Calculated properties

| compound | space group | system | theory | result | measured |
|---|---|---|---|---|---|
| Cs₂GeCl₄Br₂ | I4/mmm, No. 139 | - | PBEsol | isotropic shear modulus μ (Hill approximation) 6.18 GPa; E_VRH 15.62 GPa; stiffness matrix element C11 21.52 GPa; stiffness matrix element C12 5.45 GPa; stiffness matrix element C13 7.82 GPa | - |
| iron cobalt boride (FeCo₃B₂) | Fmm2, No. 42 | - | MACE-MPA-0 (machine-learned potential) | V/N 8.7 Å³/atom | - |
| copper gold telluride (CuAuTe₂) | P3m1, No. 156 | - | HSEsol+SOC | V/N 26.1 Å³/atom | - |
| beryllium zinc sulfide (BeZnS₂) | P4̄m2, No. 115 | P = 6 GPa | PBEsol | change in cell volume -5.849 % | - |
| MgCa₂PAs | Cmc2₁, No. 36 | (010) in-plane biaxial strain of +1.6% | PET-OMat-S (machine-learned potential) | E_strain 3.574 meV atom⁻¹; direction-averaged in-plane stress σip (positive for tension) 1.414 GPa | - |
| HfSi2 | P6222 | - | r2SCAN | calculated density 8.116 g/cm^3; nearest-neighbor distance averaged over all atoms 2.669 Å; cell length a 4.933 Å; unit-cell parameter c 6.836 Å; mean distance between the hafnium site and the 10 closest atoms 2.791 Å | HfSi2 (orthorhombic, Cmcm): density 8.03 g/cm³ (theoretical (X-ray) density) |
| cesium fluoride (CsF₂) | I4/mmm, No. 139 | shear strain of +5.4% between the [110] and [001] directions | r2SCAN+SOC | D(E) averaged from about 0.2 eV below to about 0.2 eV above EF 0.564 states/eV per atom; ⟨vF⟩ 4.132 10⁵ m/s; E_strain 1.827 meV atom⁻¹; stress in shear 0.514 GPa | - |
| BAl₃PSb₃ | R3m, No. 160 | - | LDA | V/N 24.0 Å³/atom | - |
| hafnium zirconium tantalum nitride (HfZr₂TaN₄) | P2/m, No. 10 | - | HSE06 | D(E) averaged from about 0.2 eV below to about 0.2 eV above EF 0.346 states/eV per atom | - |
| CaSr₃N₂F₂ | R3̄m, No. 166 | - | PBEsol | V/N 17.7 Å³/atom | - |
| aluminum gallium tin iodide (AlGaSnI₆) | R3, No. 146 | - | PET-OMat-S+D3(BJ) (machine-learned potential) | V/N 39.6 Å³/atom | - |
| Pd₄S₃O | I4̄2m, No. 121 | - | PET-OMAD-S (machine-learned potential) | V/N 16.5 Å³/atom | - |